{"formula": "baddeleyite (zirconium oxide)", "case": "H at an interstitial site next to F at an interstitial site (H_{i}–F_{i}), charge +1, spin 1/2, about C1 symmetry, nucleus: Zr with 7 O at 2.06 to 2.33 Å and 1 F at 2.25 Å, 2.23 Å from the atom with the most spin", "xc": "r2SCAN on HSE06 geometries", "quadrupolar coupling constant of ⁹¹Zr [MHz]": 26.3, "net spin within the atom's Voronoi cell [electrons]": -0.003}
{"formula": "HfZrO4 (hafnium zirconate)", "sg": "Pc", "case": "H at an interstitial site next to an O monovacancy (H_{i}–V_{O}), polar orthorhombic phase, Hf and Zr in alternate (001) planes, charge -2, spin 1/2, on the O site with 1 Hf and 2 Zr at a mean 2.11 Å, about C1 symmetry, nucleus: Zr with 1 H at 2.10 Å and 6 O at 2.10 to 2.75 Å, 3.17 Å from the atom with the most spin", "xc": "HSE06 hybrid DFT", "remark": "not checked against measurements", "quadrupolar coupling constant of ⁹¹Zr [MHz]": 27.3, "asymmetry parameter η": 0.49}